First-principles data

WC gives Pt2Au2Mg3Ag [R-3m] (remark: doubtful: it includes the strain energy of another functional's geometry) an excess enthalpy over a mechanical mixture of R-3m PtAuAg2 and R-3m PtAuMg2 of -39.78 meV/atom.

DFT (LDA) gives cubic InCuPdTi (110) [F-43m] (d_slab = 8.9 Å) a work function φ of 4.34 eV.

vdW-DF3-opt1 gives a two-dimensional (2D) nanosheet of monoclinic Nb2HfTe6 [C2/m] (number of layers: 1) a work function φ of 4.97 eV.

AM05 gives a selenium-on-tellurium substitution (Se_Te) in cubic PtMgTe [F-43m] (1 out of 8) (remark: doubtful: it includes the strain energy of another functional's geometry) a substitution energy E_sub of 0.30 eV.

HISS gives Co3Si2 [P-3m1] a calculated energy band gap of 0.00 eV.

SOGGA gives rhombohedral CuS2 (10-10) [R-3m] (d_slab = 8.4 Å) (remark: doubtful: the cells may differ in a second way, such as a distortion that only some of them made, so their differences needn't come from the stated change) a work function φ of 5.26 eV.

PET-OMat-S (machine-learned potential) gives monoclinic CoZr2Ge (001) [P21/m] (d_slab = 20.6 Å) an E_surf of 1.51 J/m².

r²SCAN+rVV10 predicts that CuSnSb [P3m1] has a cell length a of 4.055 Å, a cell parameter along the c axis of 4.779 Å, a ρ of 7.419 g/cm³, an average nearest-neighbor distance ⟨dNN⟩ of 2.615 Å and an avg. distance from Cu to its 6 NNs of 2.629 Å.